Computed values

Formula	Space group	Method	Result
C17H21N	P-1	r2SCAN+rVV10	electric field gradient V_zz at N -10.9 ×10²¹ V/m²; EFG asymmetry parameter η at the N site 0.03; modulus of the nitrogen nuclear quadrupole coupling e²Qq/h 5.39 MHz; position of the highest-frequency peak in the nitrogen NQR spectrum 4.09 MHz
monoclinic Cs2NaCoF6	C2/m, no. 12	r2SCAN+U	electric field gradient V_zz at Na -0.24 ×10²¹ V/m²; EFG asymmetry parameter η at the Na site 0.12; modulus of the sodium nuclear quadrupole coupling e²Qq/h 0.602 MHz; position of the highest-frequency peak in the sodium NQR spectrum 0.302 MHz
monoclinic Y2Co2Al	C2/c, no. 15	DFT-r2SCAN	electric field gradient V_zz at Al -1.91 ×10²¹ V/m²; EFG asymmetry parameter η at the Al site 0.34; modulus of the aluminum nuclear quadrupole coupling e²Qq/h 6.78 MHz; position of the highest-frequency peak in the aluminum NQR spectrum 1.99 MHz
tetragonal Mn2Co4Sn2C	I4/mmm, no. 139	DFT-r2SCAN	electric field gradient V_zz at Mn -6.10 ×10²¹ V/m²; EFG asymmetry parameter η at the Mn site 0.00; modulus of the manganese nuclear quadrupole coupling e²Qq/h 48.7 MHz; position of the highest-frequency peak in the manganese NQR spectrum 14.6 MHz; electric field gradient V_zz at Co -2.84 ×10²¹ V/m²; EFG asymmetry parameter η at the Co site 0.84
orthorhombic Cu2ZnSiTe2Se2	Fmm2, no. 42	DFT-r2SCAN	electric field gradient V_zz at Se 24.6 ×10²¹ V/m²; EFG asymmetry parameter η at the Se site 0.20
monoclinic Ag2In6Sn	C2/m, no. 12	DFT-r2SCAN	electric field gradient V_zz at Ag 1.48 ×10²¹ V/m²; EFG asymmetry parameter η at the Ag site 0.57; electric field gradient V_zz at Sn 10.0 ×10²¹ V/m²; EFG asymmetry parameter η at the Sn site 0.33
hexagonal ScTiGe	P-62m, no. 189	DFT-r2SCAN	electric field gradient V_zz at Sc -0.61 ×10²¹ V/m²; EFG asymmetry parameter η at the Sc site 0.22; modulus of the scandium nuclear quadrupole coupling e²Qq/h 3.23 MHz; position of the highest-frequency peak in the scandium NQR spectrum 0.689 MHz; electric field gradient V_zz at Ti -1.66 ×10²¹ V/m²; EFG asymmetry parameter η at the Ti site 0.09
AuSe6Cl2	P-1	r2SCAN+rVV10	electric field gradient V_zz at Cl 17.4 ×10²¹ V/m²; EFG asymmetry parameter η at the Cl site 0.09; modulus of the chlorine nuclear quadrupole coupling e²Qq/h 34.5 MHz; position of the highest-frequency peak in the chlorine NQR spectrum 17.3 MHz
cubic Sc12Co6Sn	Im-3, no. 204	DFT-r2SCAN	electric field gradient V_zz at Sc -2.08 ×10²¹ V/m²; EFG asymmetry parameter η at the Sc site 0.41; modulus of the scandium nuclear quadrupole coupling e²Qq/h 11.0 MHz; position of the highest-frequency peak in the scandium NQR spectrum 2.32 MHz; electric field gradient V_zz at Co 6.32 ×10²¹ V/m²; EFG asymmetry parameter η at the Co site 0.65
trigonal KYGeCl6	P-31c, no. 163	r2SCAN+rVV10	electric field gradient V_zz at Ge 0.139 ×10²¹ V/m²; EFG asymmetry parameter η at the Ge site 0.00; modulus of the germanium nuclear quadrupole coupling e²Qq/h 0.657 MHz; position of the highest-frequency peak in the germanium NQR spectrum 0.109 MHz; electric field gradient V_zz at Cl -5.44 ×10²¹ V/m²; EFG asymmetry parameter η at the Cl site 0.90
Sc2MgPd5	Pbam	DFT-r2SCAN	electric field gradient V_zz at Sc -0.57 ×10²¹ V/m²; EFG asymmetry parameter η at the Sc site 0.40; modulus of the scandium nuclear quadrupole coupling e²Qq/h 3.05 MHz; position of the highest-frequency peak in the scandium NQR spectrum 0.642 MHz; electric field gradient V_zz at Mg 0.82 ×10²¹ V/m²; EFG asymmetry parameter η at the Mg site 0.18
Y2RuAl3	P63/mmc	DFT-r2SCAN	electric field gradient V_zz at Y 6.69 ×10²¹ V/m²; EFG asymmetry parameter η at the Y site 0.00; electric field gradient V_zz at Ru 1.20 ×10²¹ V/m²; EFG asymmetry parameter η at the Ru site 0.00; modulus of the ruthenium nuclear quadrupole coupling e²Qq/h 13.3 MHz; position of the highest-frequency peak in the ruthenium NQR spectrum 3.99 MHz